Simulation summary

Y2Pt4Ga3Si (P-4m2) was studied in r2SCAN, where its Im ε_inter at ħω = 3 eV equals 9.6 and its Im ε_inter at ħω = 5 eV equals 8.1. HfPtGa6 (R-3m) was studied in r2SCAN, where its per-atom electron population of the occupied Hf(5d) states equals 3.2, its mean energy of the filled hafnium 5d states measured from the Fermi level equals -2.55 eV, its per-atom electron population of the occupied Pt(5d) states equals 8.9, its mean energy of the filled platinum 5d states measured from the Fermi level equals -4.61 eV, its per-atom electron population of the occupied Ga(4s) states equals 1.1 and its mean energy of the filled gallium 4s states measured from the Fermi level equals -6.59 eV. Sc2GaS (Cmcm) was studied in r2SCAN, where its elastic constant C44 equals 52.1 GPa, its elastic constant C55 equals 95.2 GPa and its elastic constant C66 equals 55.2 GPa. Within r2SCAN+U, NaFeTiO4 (Pmc2_1) is found to have a cell volume per atom of 10 Å³/atom. LaRu2Zn2B (P4/mmm) was studied in r2SCAN, where its average La Bader charge equals 1.57 e, its average Ru Bader charge equals -0.43 e, its average Zn Bader charge equals -0.13 e and its average B Bader charge equals -0.46 e. EuSn(PO4)2 (C2/m) was studied in r2SCAN, where its per-atom electron population of the occupied Eu(5d) states equals 0.6, its mean energy of the filled europium 5d states measured from the Fermi level equals -7.25 eV, its per-atom electron population of the occupied Eu(4f) states equals 6.7, its mean energy of the filled europium 4f states measured from the Fermi level equals -0.11 eV, its per-atom electron population of the occupied Sn(5s) states equals 0.6 and its mean energy of the filled tin 5s states measured from the Fermi level equals -12.54 eV. Within r2SCAN, BaPd2SnSb (P4/nmm) is found to have a density of states at the Fermi energy including spin-orbit interaction of 0.52 per eV per atom. Nb2CrRu (Fm-3m) was studied in r2SCAN, where its volume-normalized absorption cross section of a small nanosphere in water (400–700 nm) equals 8.4 μm²/μm³ and its volume-normalized absorption cross section of a small nanosphere in water (700–1350 nm) equals 2.0 μm²/μm³. Pt9CuGa2 (P4/mmm) was studied in r2SCAN, where its average Pt Bader charge equals -0.28 e, its average Cu Bader charge equals 0.50 e and its average Ga Bader charge equals 1.02 e. Tl2CdGeS4 (I-42m) was studied in r2SCAN+rVV10, where its theoretical VBM–CBM gap equals 1.2 eV. Within r2SCAN+U, ZnNi3O7 (R-3) is found to have an average atomic basin volume of zinc from Bader analysis of 10.4 Å^3, an average atomic basin volume of nickel from Bader analysis of 6.6 Å^3 and an average atomic basin volume of oxygen from Bader analysis of 11.4 Å^3. Within r2SCAN, Mg3RuZn8 (P3m1) is found to have a lightness in the CIE L*a*b* color space of 83, a CIELAB a* of 3, a CIELAB b* (+ yellow, − blue) of -3 and a metric chroma C*_ab of 4.